Task: estimate the HSE06 result for Li2RbSbBr6 [R-3, no. 148] (+1.6% equibiaxial strain in (0001), other strain components zero) (remark: without LO-TO splitting).
Answer: highest Γ-point phonon frequency 247 cm^-1

Q: What does HSE06 give for NiAuIn4 [P4/mmm] (remark: without LO-TO splitting)?
A: The highest Γ-point phonon frequency is 182 cm^-1.

Q: What does HSE06 give for BaIrRhO6 [P312] (remark: without LO-TO splitting)?
A: The highest Γ-point phonon frequency is 725 cm^-1.

Task: estimate the PET-OMat-S (machine-learned potential) result for In2CuCa [Cmcm, no. 63] (remark: without LO-TO splitting).
Answer: highest Γ-point phonon frequency 172 cm^-1